{"formula": "Ba3SiO", "sg": "Imma", "xc": "MACE-MPA-0+D3(BJ) (machine-learned potential)", "lowest optical phonon at the zone centre (negative if imaginary) [cm⁻¹]": -30.89}
{"formula": "spinel MgCo2O4", "xc": "r2SCAN meta-GGA", "bulk modulus [GPa]": 218}
{"formula": "cobalt cadmium mercury silicide Co6CdHg2Si3", "sg": "Cmmm", "xc": "DFT (PBEsol)", "remark": "without LO-TO splitting", "highest zone-center phonon [cm-1]": 382}
{"formula": "neptunium cobalt germanide NpCo2Ge2", "sg": "I4/mmm", "xc": "DFT-LDA", "density of states within about 0.2 eV of the Fermi level [states/eV per atom]": 2.121, "spin polarisation near the Fermi level [%]": 72.49, "largest spin moment on one atom [μB]": 3.289}
{"formula": "V2Pt2Se5Te3", "sg": "P3m1", "case": "ferromagnetic (0001) sheets with alternating magnetization", "xc": "r2SCAN+D3(BJ)", "magnetic moment [μB/atom]": 0.00}
{"formula": "CoPd5", "sg": "Cmmm", "case": "spins parallel", "xc": "DFT (PBEsol)", "lattice constant a [Å]": 3.808, "lattice constant b [Å]": 11.48, "lattice constant c [Å]": 3.840, "density [g/cm³]": 11.69, "mean distance to the nearest neighbour [Å]": 2.668}
{"formula": "CsCl-type FeRh", "xc": "PET-OMat-S (machine-learned potential)", "bulk modulus [GPa]": 189}
{"formula": "Ba2SbAsO6", "sg": "Cm", "xc": "r2SCAN meta-GGA", "density [g/cm³]": 6.257, "mean distance to the nearest neighbour [Å]": 2.057, "lattice constant a [Å]": 10.44, "lattice constant b [Å]": 5.845, "lattice constant c [Å]": 10.42, "β of the conventional cell [°]": 108.7}
{"formula": "lanthanum molybdenum oxide La2MoO2", "sg": "I4/mmm", "xc": "LAK", "remark": "doubtful: it includes the strain energy of another functional's geometry", "formation energy [eV/atom]": -1.66}
{"formula": "intermetallic CoIr2Pd3", "sg": "R32", "xc": "DFT (PBEsol)", "volume [Å³/atom]": 13.8}
{"formula": "iron sulfide Fe2S3", "sg": "P2_1/m", "xc": "DFT-LDA", "density of states within about 0.2 eV of the Fermi level [states/eV per atom]": 0.730, "largest spin moment on one atom [μB]": 0.000}
{"formula": "K3AsS4", "sg": "I-43m", "case": "lattice fixed to that of Rb3AsS4", "xc": "MN12-SX", "theoretical smallest direct gap [eV]": 3.397, "hole mass (harmonic mean over directions) [m_e]": 1.762}
{"formula": "intermetallic ScTaMn4", "sg": "P4/mmm", "xc": "OFR2", "remark": "doubtful", "formation energy [eV/atom]": 0.04}
{"formula": "intermetallic Y12TlSn3", "sg": "P4/mmm", "xc": "r2SCAN meta-GGA", "theoretical band gap [eV]": 0.00}
{"formula": "W2Re2Se5Te3", "sg": "P3m1", "xc": "TM", "density of states within about 0.4 eV of the Fermi level [states/eV per atom]": 0.446, "spin polarisation near the Fermi level [%]": 10.96, "largest spin moment on one atom [μB]": 0.620}
{"formula": "Tb2O3", "sg": "P-3m1", "case": "-1% biaxial strain in the (0001) plane", "xc": "PBEsol+SOC", "magnetic moment [μB/atom]": 2.37}
{"formula": "SrAlGe", "sg": "P-6m2", "xc": "rev-vdW-DF2", "lowest optical phonon at the zone centre (negative if imaginary) [cm⁻¹]": 18.92}
{"formula": "WMoS3Se", "case": "ultrathin sheet, +2% in-plane uniaxial strain perpendicular to the shortest lattice vector, other dimensions fixed", "xc": "r2SCAN meta-GGA", "lowest optical phonon at the zone centre (negative if imaginary) [cm⁻¹]": 123.9}
{"formula": "C7H6FN3O4S2", "sg": "P1", "case": "biaxially strained by +2.4% in the (001) plane", "xc": "optB88-vdW", "remark": "doubtful", "hole mass (harmonic mean over directions) [m_e]": 7.905}
{"formula": "hafnium tantalum zirconium germanide HfTaZr2Ge2", "sg": "P4mm", "xc": "DFT (PBEsol)", "density of states within about 0.2 eV of the Fermi level [states/eV per atom]": 0.642, "shear modulus (Hill average) [GPa]": 53.59, "Young's modulus (Hill average) [GPa]": 143.0, "elastic constant C11 [GPa]": 184.9, "elastic constant C12 [GPa]": 145.4, "elastic constant C13 [GPa]": 81.99}
{"formula": "In4Al2NSb5", "sg": "Pm", "xc": "MACE-MPA-0 (machine-learned potential)", "volume [Å³/atom]": 29.9}
{"formula": "Hg2ZnSTe2", "sg": "I-4m2", "xc": "Stillinger-Weber (force field)", "elastic constant C44 [GPa]": 21.36, "Poisson's ratio (Hill average)": 0.348, "longitudinal speed of sound in a polycrystal [km/s]": 3.197, "transverse speed of sound in a polycrystal [km/s]": 1.545, "elastic Debye temperature [K]": 168.6}
{"formula": "Li4NCl", "sg": "R-3m", "case": "biaxially strained by -1.5% in the (10-10) plane", "xc": "PBE0@PBE", "theoretical smallest direct gap [eV]": 3.874}
{"formula": "MoAu5", "sg": "Cmmm", "xc": "PBEsol+DMFT", "remark": "not the ground state", "largest lasting moment of a d shell in the paramagnet [μB]": 2.483, "largest instantaneous moment of a d shell [μB]": 2.960}